First-principles data

methylated amorphous SiO₂ with 2.8 × 10¹⁴ Si-CH₃/cm² and 1.4 × 10¹⁴ OH/cm² (SiOCH model), reaction Hacac → acac* + H* (by O-H scission, opening one of the surface's Si-O bonds; Hacac = acetylacetone (enol)), surface cell area 1.45 nm², p = 10 Pa
functional: transition-state theory on optB88-vdW//r2SCAN+rVV10
remark: r2SCAN+rVV10 missed its lab check on sticking probabilities; a lower path may exist; one patch of a glass that a learned potential made; the slab may have a lower form; with estimated vibrations
log10 of the site-normalized net reaction rate in s⁻¹ at 150 °C, with competing channels neglected: -11.1
log10 of the site-normalized net reaction rate in s⁻¹ at 250 °C, with competing channels neglected: -9.2
log10 of the site-normalized net reaction rate in s⁻¹ at 350 °C, with competing channels neglected: -8.0
log10 of the site-normalized net reaction rate in s⁻¹ at 450 °C, with competing channels neglected: -7.8

amorphous Si₃N₄ with 4.3×10¹⁴ cm⁻² NH₂ and 4.3×10¹⁴ cm⁻² NH, reaction N-H* + Mo(NtBu)2(NMe2)2 → N-Mo(NtBu)2(NMe2)* + HNMe2 (Mo(NtBu)2(NMe2)2 = bis(tert-butylimido)bis(dimethylamido)molybdenum) at a full inhibitor layer of acetic acid (bound by AcOH + NH2* → C2H3O2* + NH3; 4.3 per nm²), less one molecule per cell,, surface cell area 1.16 nm², p = 10 Pa
functional: transition-state theory on HSE06-D3(BJ)//r2SCAN+rVV10
remark: not checked against measurements; an unconfirmed saddle; its edge-sharing tetrahedra may be unusually reactive; one patch of a glass that a learned potential made; the separated products may be too high; the slab has a lower form; with estimated vibrations
log10 of the site-normalized net reaction rate in s⁻¹ at 150 °C, with competing channels neglected: -15.9
log10 of the site-normalized net reaction rate in s⁻¹ at 250 °C, with competing channels neglected: -14.1
log10 of the site-normalized net reaction rate in s⁻¹ at 350 °C, with competing channels neglected: -12.9

m-ZrO₂(1̄11) hydroxylated with 4.5 bridging OH nm⁻², reaction O-H* + MoO2Cl2 → O-MoO2Cl* + HCl at a full inhibitor layer of butylphosphonic acid (bound by BuPO3H2 + OH* → PC4H10O3* + H2O; 4.5 per nm²), less one molecule per cell,, surface cell area 1.33 nm², p = 10 Pa
functional: transition-state theory on optB88-vdW//r2SCAN+rVV10
remark: not checked against measurements; from a constrained structure, not a true saddle; the reference layer relaxed to a lower form; with estimated vibrations
log10 of the site-normalized net reaction rate in s⁻¹ at 250 °C, with competing channels neglected: -5.1
log10 of the site-normalized net reaction rate in s⁻¹ at 400 °C, with competing channels neglected: -4.3
log10 of the site-normalized net reaction rate in s⁻¹ at 550 °C, with competing channels neglected: -3.8

amorphous MoO3 with 4.1 OH per nm² (a model of molybdenum's native oxide), reaction O-H* + Hf(NMe2)4 → O-Hf(NMe2)3* + HNMe2 (Hf(NMe2)4 = tetrakis(dimethylamido)hafnium) at a full inhibitor layer of acetic acid (bound by AcOH + OH* → C2H3O2* + H2O; 4.1 per nm²), less one molecule per cell,, 1.46 nm² cell, gas at 10 Pa
functional: transition-state theory on rev-vdW-DF2//r2SCAN+rVV10
remark: not checked against measurements; a structure isn't fully relaxed; from a constrained structure, not a true saddle; its electronic state is in doubt; one patch of a glass that a learned potential made; the reference layer relaxed to a lower form; the true top may be higher; with estimated vibrations
log10 of the site-normalized net reaction rate in s⁻¹ at 150 °C, with competing channels neglected: 4.1
log10 of the site-normalized net reaction rate in s⁻¹ at 250 °C, with competing channels neglected: 4.1
log10 of the site-normalized net reaction rate in s⁻¹ at 350 °C, with competing channels neglected: 4.0

amorphous Al₂O₃ surface with an OH density of 7.2 nm⁻², reaction MoCl5 → MoCl4* + Cl* at a full inhibitor layer of methanethiol (bound by MeSH + OH* → CH3S* + H2O; 4.5 per nm²), surface cell area 1.11 nm², p = 10 Pa
functional: transition-state theory on optB88-vdW//r2SCAN+rVV10
remark: not checked against measurements; from a constrained structure, not a true saddle; in the adsorbed product the ligand only bridges to the surface; one patch of a glass that a learned potential made; the product can fall back, so it assumes a further step that takes 1 s; the slab has a lower form; with estimated vibrations
log10 of the site-normalized net reaction rate in s⁻¹ at 250 °C, with competing channels neglected: -19.1
log10 of the site-normalized net reaction rate in s⁻¹ at 400 °C, with competing channels neglected: -17.9
log10 of the site-normalized net reaction rate in s⁻¹ at 550 °C, with competing channels neglected: -17.1

bare (110) face of tungsten, reaction [C4H10O3P]H* + Ru(EtCp)2 → [C4H10O3P]Ru(EtCp)* + EtCpH (Ru(EtCp)2 = bis(ethylcyclopentadienyl)ruthenium) at a full inhibitor layer of butylphosphonic acid (bound by BuPO3H2 → PC4H10O3* + ½ H2; 5.4 per nm²), surface cell area 1.48 nm², p = 10 Pa
functional: transition-state theory on rev-vdW-DF2//r2SCAN+rVV10
remark: not checked against measurements; from a constrained structure, not a true saddle; the final products' energy is unknown; with estimated vibrations
log10 of the site-normalized net reaction rate in s⁻¹ at 150 °C, with competing channels neglected: -79.8
log10 of the site-normalized net reaction rate in s⁻¹ at 250 °C, with competing channels neglected: -64.9
log10 of the site-normalized net reaction rate in s⁻¹ at 350 °C, with competing channels neglected: -54.8

(0001)-oriented 4H-SiC whose topmost Si atoms each carry one OH, reaction O-H* + Ru(tmm)(CO)3 → O-Ru(CO)3(tmm·H)* (Ru(tmm)(CO)3 = tricarbonyl(trimethylenemethane)ruthenium), surface cell area 0.98 nm², p = 10 Pa
functional: transition-state theory on rev-vdW-DF2//r2SCAN+rVV10
remark: this method missed its lab check on sticking probabilities; on the hexagonally stacked one of this polytype's two terraces; the product can fall back, so it assumes a further step that takes 1 s; with estimated vibrations
log10 of the site-normalized net reaction rate in s⁻¹ at 150 °C, with competing channels neglected: -22.8
log10 of the site-normalized net reaction rate in s⁻¹ at 250 °C, with competing channels neglected: -20.9
log10 of the site-normalized net reaction rate in s⁻¹ at 350 °C, with competing channels neglected: -19.6
log10 of the site-normalized net reaction rate in s⁻¹ at 450 °C, with competing channels neglected: -18.6

Cu₂O(100) slab with 5.6 bridge-bonded OH per nm² (native Cu oxide model), reaction Zr(NMe2)4 → Zr(NMe2)3* + NMe2* (with further changes of bonds; Zr(NMe2)4 = tetrakis(dimethylamido)zirconium), surface cell area 1.43 nm², p = 10 Pa
functional: transition-state theory on HSE06-D3(BJ)//r2SCAN+rVV10
remark: r2SCAN+rVV10 missed its lab check on sticking probabilities; crowded by its periodic images; includes a rearrangement of the surface; other bonds change too; the product can fall back, so it assumes a further step that takes 1 s; the saddle may be that of another motion; with estimated vibrations
log10 of the site-normalized net reaction rate in s⁻¹ at 150 °C, with competing channels neglected: 1.8
log10 of the site-normalized net reaction rate in s⁻¹ at 250 °C, with competing channels neglected: -2.2
log10 of the site-normalized net reaction rate in s⁻¹ at 350 °C, with competing channels neglected: -4.9
log10 of the site-normalized net reaction rate in s⁻¹ at 450 °C, with competing channels neglected: -6.9

bare (0001) face of ruthenium, reaction MoCl5 → MoCl4* + Cl* at a full inhibitor layer of aniline (bound by aniline → C6H6N* + ½ H2; 1.9 per nm²), less one molecule per cell,, surface cell area 1.57 nm², p = 10 Pa
functional: transition-state theory on rev-vdW-DF2//r2SCAN+rVV10
remark: not checked against measurements; an unconfirmed saddle; its electronic state is in doubt; other bonds change too; the product can fall back, so it assumes a further step that takes 1 s; with estimated vibrations
log10 of the site-normalized net reaction rate in s⁻¹ at 250 °C, with competing channels neglected: 4.1
log10 of the site-normalized net reaction rate in s⁻¹ at 400 °C, with competing channels neglected: 3.7
log10 of the site-normalized net reaction rate in s⁻¹ at 550 °C, with competing channels neglected: 3.2

amorphous HfO₂ surface with an OH density of 6.7 nm⁻², reaction OH* + MeSH → SMe* + H2O (MeSH = methanethiol), surface cell area 1.19 nm², p = 10 Pa
functional: transition-state theory on r2SCAN+rVV10
remark: this method missed its lab check on sticking probabilities; an unconfirmed saddle; one patch of a glass that a learned potential made; the product isn't quite the equation's; the saddle may be that of another motion; with estimated vibrations
log10 of the site-normalized net reaction rate in s⁻¹ at 150 °C, with competing channels neglected: 1.9
log10 of the site-normalized net reaction rate in s⁻¹ at 250 °C, with competing channels neglected: 2.3
log10 of the site-normalized net reaction rate in s⁻¹ at 350 °C, with competing channels neglected: 2.5
log10 of the site-normalized net reaction rate in s⁻¹ at 450 °C, with competing channels neglected: 2.4

dimerized (100) face of Si₀.₅Ge₀.₅ (2×1 reconstruction, every dimer atom singly Cl-terminated), reaction B2H6 → B2H5* + H*, surface cell area 1.22 nm², p = 10 Pa
functional: transition-state theory on optB88-vdW//r2SCAN+rVV10
remark: r2SCAN+rVV10 missed its lab check on sticking probabilities; a lower path may exist; one random arrangement of the alloy; the product can fall back, so it assumes a further step that takes 1 s; with estimated vibrations
log10 of the site-normalized net reaction rate in s⁻¹ at 150 °C, with competing channels neglected: -18.9
log10 of the site-normalized net reaction rate in s⁻¹ at 250 °C, with competing channels neglected: -17.6
log10 of the site-normalized net reaction rate in s⁻¹ at 350 °C, with competing channels neglected: -16.7
log10 of the site-normalized net reaction rate in s⁻¹ at 450 °C, with competing channels neglected: -16.1

bare (110) face of molybdenum, reaction MoO2Cl2 → MoO2Cl* + Cl* at a full inhibitor layer of methanethiol (bound by MeSH → CH3S* + ½ H2; 7.8 per nm²), surface cell area 1.54 nm², p = 10 Pa
functional: transition-state theory on r2SCAN+rVV10
remark: not checked against measurements; a product has no bond to the surface, and might desorb; an inhibitor lifts off the surface, over an unknown barrier; an unconfirmed saddle; includes a rearrangement of the surface; the adsorbed precursor is ionized, so this holds only at about one per cell; the inhibitors move aside, over an unknown barrier; the product can fall back, so it assumes a further step that takes 1 s; with estimated vibrations
log10 of the site-normalized net reaction rate in s⁻¹ at 250 °C, with competing channels neglected: -7.4
log10 of the site-normalized net reaction rate in s⁻¹ at 400 °C, with competing channels neglected: -9.0
log10 of the site-normalized net reaction rate in s⁻¹ at 550 °C, with competing channels neglected: -9.9

bare Co(0001), reaction [C5H14NSi]* + CoCp2 → C5H5* + [C5H14NSi]Co(C5H5)* (CoCp2 = bis(cyclopentadienyl)cobalt) at a full inhibitor layer of (dimethylamino)trimethylsilane (bound by SiMe3(NMe2) → SiC5H14N* + ½ H2; 2.0 per nm²), 1.47 nm² cell, gas at 10 Pa
functional: transition-state theory on rev-vdW-DF2//r2SCAN+rVV10
remark: not checked against measurements; from a constrained structure, not a true saddle; its electronic state is in doubt; the final products' energy is unknown; with estimated vibrations
log10 of the site-normalized net reaction rate in s⁻¹ at 150 °C, with competing channels neglected: -26.2
log10 of the site-normalized net reaction rate in s⁻¹ at 250 °C, with competing channels neglected: -21.4
log10 of the site-normalized net reaction rate in s⁻¹ at 350 °C, with competing channels neglected: -18.2

bare (111) face of copper, reaction HfCl4 → HfCl3* + Cl* at a full inhibitor layer of pivalic acid (bound by tBuCOOH → C5H9O2* + ½ H2; 3.4 per nm²), less one molecule per cell,, surface cell area 1.48 nm², p = 10 Pa
functional: transition-state theory on rev-vdW-DF2//r2SCAN+rVV10
remark: not checked against measurements; the inhibitors move aside, over an unknown barrier; the product can fall back, so it assumes a further step that takes 1 s; with estimated vibrations
log10 of the site-normalized net reaction rate in s⁻¹ at 150 °C, with competing channels neglected: -0.8
log10 of the site-normalized net reaction rate in s⁻¹ at 250 °C, with competing channels neglected: -0.5
log10 of the site-normalized net reaction rate in s⁻¹ at 350 °C, with competing channels neglected: -0.3

bare TiN(100), reaction [C6H13S]* + MoCl5 → Cl* + [C6H13S]MoCl4 at a full inhibitor layer of hexanethiol (bound by HexSH → C6H13S* + ½ H2; 5.6 per nm²), 1.78 nm² cell, gas at 10 Pa
functional: transition-state theory on rev-vdW-DF2//r2SCAN+rVV10
remark: not checked against measurements; a higher saddle may lie on the way; from a constrained structure, not a true saddle; the adsorbed precursor is ionized, so this holds only at about one per cell; with estimated vibrations
log10 of the site-normalized net reaction rate in s⁻¹ at 250 °C, with competing channels neglected: -23.4
log10 of the site-normalized net reaction rate in s⁻¹ at 400 °C, with competing channels neglected: -18.6
log10 of the site-normalized net reaction rate in s⁻¹ at 550 °C, with competing channels neglected: -15.5

amorphous TiO2 with 4.1 OH per nm², reaction HfCp(OMe)3 → Hf(C5H5)(OMe)2* + OMe* (HfCp(OMe)3 = (cyclopentadienyl)trimethoxohafnium), 1.46 nm² cell, gas at 10 Pa
functional: transition-state theory on HSE06-D3(BJ)//r2SCAN+rVV10
remark: r2SCAN+rVV10 missed its lab check on sticking probabilities; one patch of a glass that a learned potential made; the product can fall back, so it assumes a further step that takes 1 s; the saddle may be that of another motion; with estimated vibrations
log10 of the site-normalized net reaction rate in s⁻¹ at 150 °C, with competing channels neglected: -4.7
log10 of the site-normalized net reaction rate in s⁻¹ at 250 °C, with competing channels neglected: -3.8
log10 of the site-normalized net reaction rate in s⁻¹ at 350 °C, with competing channels neglected: -5.7
log10 of the site-normalized net reaction rate in s⁻¹ at 450 °C, with competing channels neglected: -7.5